Computed values

tantalum disilicide (P6_222, No. 180), cleavage fracture on (0001) planes, C40-type, cleavage between two mixed Ta–Si planes spaced 2.19 Å apart; r²SCAN (remark: not checked against measurements); relaxed W_sep (1×1 cell, total for the two surfaces) 5.02 J m⁻²; rigid W_sep (both faces together, unrelaxed) 5.29 J m⁻²; maximum traction under rigid separation 39.4 GPa; critical opening δc at peak cohesive stress 0.54 angstrom; unrelaxed cleavage energy per broken bond 1.09 eV
diplatinum silicide (I4/mmm, No. 139), cleavage fracture on (110) planes, for a stepped cleave in a cell measuring 5.58 by 5.96 Å; RPBE on rescaled r2SCAN geometries (remark: not checked against measurements); relaxed work of separation W_sep for the lowest-energy structure found with r2SCAN (both surfaces combined) 2.72 J m⁻²
zinc selenide (F-43m, No. 216), cleavage fracture on (111) planes, stepped fracture surface, in-plane cell vectors of 8.02 and 8.02 Å at 60° to each other; r2SCAN+rVV10 on r2SCAN geometries (remark: not checked against measurements; may depend on the slab's thickness); relaxed work of separation W_sep for the lowest-energy structure found with r2SCAN (both surfaces combined) 1.447 J m⁻²
indium arsenide (F-43m, No. 216), cleavage fracture on (111) planes, stepped fracture surface, in-plane cell vectors of 8.64 and 8.64 Å at 60° to each other; r²SCAN (remark: not checked against measurements; may depend on the slab's thickness); relaxed work of separation W_sep for the lowest-energy structure found with r2SCAN (both surfaces combined) 1.399 J m⁻²
Y (P63/mmc), cleavage on the (10-11) plane, cut between atomic planes 2.32 Å apart; RPBE on rescaled r2SCAN geometries (remark: not checked against measurements); relaxed W_sep (1×1 cell, total for the two surfaces) 1.81 J m⁻²; rigid W_sep (both faces together, unrelaxed) 1.875 J m⁻²; maximum traction under rigid separation (estimated at the r2SCAN peak-traction opening) 7.80 GPa
rhodium metal (Fm-3m, No. 225), (111) cleavage through a layer of interstitial H, 1 H per 3 primitive in-plane unit cells (planar density 5.33 × 10¹⁴ cm⁻²), electrically neutral cell, fracture plane between layers initially 2.19 Å apart; RPBE on rescaled r2SCAN geometries (remark: not checked against measurements; may be of another magnetic state); relaxed W_sep (total for the two surfaces) 3.04 J m⁻²
copper (Fm-3m, No. 225), cleavage along a (100) plane doped with Cr at Cu sites, 1 Cr per 4 primitive in-plane unit cells (planar density 3.92 × 10¹⁴ cm⁻²), electrically neutral cell, fracture plane between layers initially 1.79 Å apart; r²SCAN (remark: not checked against measurements); relaxed W_sep (total for the two surfaces) 3.39 J m⁻²
molybdenum phosphide (P-6m2, No. 187), cleavage fracture on (11-20) planes, WC-type phase, cut through a 1.62 Å interlayer gap, Mo and P atoms in the outermost plane of each half; PBEsol on rescaled r2SCAN geometries (remark: not checked against measurements; may be of another magnetic state; may depend on the slab's thickness); relaxed W_sep (1×1 cell, total for the two surfaces) 5.53 J m⁻²
aluminum phosphide (F-43m, No. 216), cleavage fracture on (100) planes, complementary Al- and P-terminated surfaces, initial interplanar distance 1.37 Å at the cleavage plane; PBEsol on rescaled r2SCAN geometries (remark: not checked against measurements; may be of another magnetic state; may depend on the slab's thickness); relaxed W_sep (1×1 cell, total for the two surfaces) 5.06 J m⁻²; rigid W_sep (both faces together, unrelaxed) 5.08 J m⁻²
titanium trialuminide (I4/mmm, No. 139), cleavage fracture on (001) planes, tI8 D0₂₂, separation between atomic planes 2.14 Å apart, Al-only surface opposite a mixed Ti+Al surface; PBEsol on rescaled r2SCAN geometries (remark: not checked against measurements; may be of another magnetic state); relaxed W_sep (1×1 cell, total for the two surfaces) 3.98 J m⁻²
ruthenium (P6_3/mmc, No. 194), cleavage along a (0001) plane doped with Cd at Ru sites, 1 Cd per 4 primitive in-plane unit cells (planar density 3.95 × 10¹⁴ cm⁻²), electrically neutral cell, fracture plane between layers initially 2.13 Å apart; r²SCAN (remark: not checked against measurements; r2SCAN probably overstates the clean faces' magnetism); relaxed W_sep (total for the two surfaces) 4.26 J m⁻²
cobalt disilicide (Fm-3m, No. 225), cleavage fracture on (211) planes, fluorite structure, cleaved between atomic layers 1.08 Å apart, both surfaces terminated by Co and Si; r2SCAN+rVV10 on r2SCAN geometries (remark: not checked against measurements); relaxed W_sep (1×1 cell, total for the two surfaces) 4.66 J m⁻²; rigid W_sep (both faces together, unrelaxed) 4.94 J m⁻²; maximum traction under rigid separation (estimated at the r2SCAN peak-traction opening) 33.1 GPa